Computed values

1. K2TlBi2F10 (potassium thallium bismuth fluoride) in P4/m: HSE06 computed E_g^dir 3.37 eV, computed fundamental gap including spin–orbit effects 3.21 eV
2. sodium beryllate in Ibam, (010)-oriented surface: r2SCAN ionization potential (IP) 3.23 eV
3. arsenic tritelluride in P63, (10-12)-oriented surface: r²SCAN+D4 (remark: may be polar) E_surf 0.36 J m-2
4. IrLi2TeSe5 in P21/c: r2SCAN ΔH_f -0.60 eV/atom
5. Be6Zr4Sc2Si3B3 in P-62m: r2SCAN density 4.36 g cm⁻³, decomposition energy (negative if stable) 97 meV per atom, E_coh per atom 5.41 eV/atom, Fermi-level density of states 0.32 per eV per atom
6. MnIrB (manganese iridium boride) in Pm: r2SCAN maximum local magnetic moment 3.61 μB, magnetisation μ_0M 0.16 T, absolute spin polarisation at the Fermi level 18 %, magnetic energy difference ΔE = E_other − E_FM (lowest-energy other order) -138 meV per magnetic atom
7. SrNiIrO6 (strontium nickel iridium oxide) in P312: r²SCAN+U ΔH_f -1.40 eV/atom
8. PtGaTaTe5 (platinum gallium tantalum telluride) in P31m: r²SCAN+rVV10 volume 27.5 Å3/atom
9. Re-Fe-Pt compound ReFePt2 in I4/mmm: r2SCAN spin-spiral rotation angle per unit length 284 ° per nm, spin-spiral wavelength λ 13 Å, spin-spiral turn angle between the closest neighbors that turn, measured from collinear alignment 72 deg
10. Al3CuAs2Se2 in P-4m2: r2SCAN bulk modulus K 74 GPa
11. Pd-Ga-Al compound PdGaAl in R-3m, (02-21)-oriented surface: r2SCAN E_surf 1.12 J m-2
12. ScIr3B in Pm-3m, (221) surface: r2SCAN E_surf 2.30 J m-2
13. Fe4Rh3Pd in P4/mmm: r2SCAN shear modulus G 55 GPa, E-modulus 152 GPa
14. Zr-Ni-Cu compound ZrNiCu2 in I4/mmm: r2SCAN density 8.32 g cm⁻³, decomposition energy (negative if stable) 114 meV per atom, E_coh per atom 4.70 eV/atom, Fermi-level density of states 0.59 per eV per atom
15. CdAs (cadmium arsenide) in Pbca, (100)-oriented surface: r2SCAN ionization potential (IP) 4.98 eV
16. LiMnF3 (lithium manganese fluoride) in R3c, (11-23)-oriented surface: r²SCAN+U (remark: perhaps lowered by a distortion) E_surf 0.69 J m-2
17. ZnMn2SiS5 in C2221: r²SCAN+rVV10 ΔH_f -0.95 eV/atom
18. AlPO4 in I41: DD-RSH-CAM computed band gap 9.88 eV; vs observed: AlPO4 (phase not stated): optical gap = 8.1 eV
19. Zr3CO4 in Pnma: r²SCAN+rVV10 ΔH_f -2.89 eV/atom
20. Co2PdPtGe2 (cobalt palladium platinum germanide) in Amm2: PBEsol density 11.77 g cm⁻³, decomposition energy (negative if stable) 144 meV per atom, Fermi-level density of states 0.76 per eV per atom
21. Mg2NiRh5Si2 in P4/mbm: PBEsol volume 14.1 Å3/atom
22. CaTiSe2 (calcium titanium selenide) in R-3m: r2SCAN ΔH_f -1.70 eV/atom
23. AuScO (gold scandium oxide) in P4/nmm: r2SCAN ΔH_f -2.35 eV/atom
24. Sr-W compound SrW3 in P21/m: r2SCAN net magnetic moment μ 0.00 Bohr magnetons per atom